r2SCAN gives a neutral Al vacancy in Al5As3Se3 (space group Pmm2) (Al-rich) a defect formation energy of 4.1 eV. r2SCAN gives a neutral Co vacancy in Mn5Co6Ge (space group Immm) (Co-rich) a defect formation energy of 1.8 eV. r2SCAN gives a neutral N vacancy in MgHf3N4 (space group I4/mmm) (N-rich) a defect formation energy of 4.1 eV. r2SCAN predicts that a neutral O vacancy in Zr6O11 (space group Pmm2) (O-rich) has a defect formation energy of 5.7 eV. r2SCAN+rVV10 predicts that a neutral Te vacancy in Ag2InGaTe2Se2 (space group C2) (Te-rich) has a defect formation energy of 2.0 eV. r2SCAN predicts that a neutral Nb vacancy in B-niobium pentoxide (Nb-rich) has a defect formation energy of 13.8 eV. r2SCAN+rVV10 gives a neutral Zr vacancy in GaZrSe (space group P4/nmm) (Zr-rich) a defect formation energy of 4.2 eV. r2SCAN predicts that a neutral Se vacancy in ScInSe2 (space group R-3m) (Se-rich) has a defect formation energy of 3.4 eV. r2SCAN gives a neutral O vacancy in monoclinic AlNbO4 (space group C2/m) (O-rich) a defect formation energy of 6.2 eV. r2SCAN predicts that a neutral O vacancy in ScGa(BO3)2 (space group R-3) (O-rich) has a defect formation energy of 6.5 eV. r2SCAN predicts that a neutral Zn vacancy in Cu4CdZnSn2S8 (space group P-42m) (Zn-rich) has a defect formation energy of 2.2 eV. r2SCAN predicts that a neutral O vacancy in K2Zr(BO3)2 (space group R-3m) (O-rich) has a defect formation energy of 6.7 eV. r2SCAN gives a neutral N vacancy in Y5Ti3N8 (space group R-3m) (N-rich) a defect formation energy of 3.1 eV. r2SCAN gives a neutral O vacancy in CdHf(BO3)2 (space group R-3) (O-rich) a defect formation energy of 6.3 eV. r2SCAN+rVV10 gives a neutral Se vacancy in Ag2BeGeSe4 (space group I-4) (Se-rich) a defect formation energy of 1.9 eV. r2SCAN+U gives a neutral Fe vacancy in neodymium orthoferrite (NdFeO3) (Fe-rich) a defect formation energy of 6.5 eV. r2SCAN predicts that a neutral Zr vacancy in Tl2Zr3Te6 (space group C2/m) (Zr-rich) has a defect formation energy of 1.8 eV. r2SCAN predicts that a neutral N vacancy in Ca2GaPN4 (space group Pmn2_1) (N-rich) has a defect formation energy of 2.4 eV. r2SCAN gives a neutral Cu vacancy in Cu2CdSnTe3S (space group Cm) (Cu-rich) a defect formation energy of 0.2 eV. r2SCAN predicts that a neutral N vacancy in Ti4SnN3 (space group P6_3/mmc) (N-rich) has a defect formation energy of 3.2 eV. r2SCAN predicts that a neutral N vacancy in Hf5CN4 (space group R-3m) (N-rich) has a defect formation energy of 3.3 eV. r2SCAN+rVV10 predicts that a neutral Se vacancy in Mg2SnSe4 (space group I-4) (Se-rich) has a defect formation energy of 2.3 eV. r2SCAN predicts that a neutral O vacancy in Rb2Zn3O4 (space group C2/c) (O-rich) has a defect formation energy of 4.2 eV. r2SCAN predicts that a neutral O vacancy in TiNb2O6 (space group P321) (O-rich) has a defect formation energy of 5.6 eV.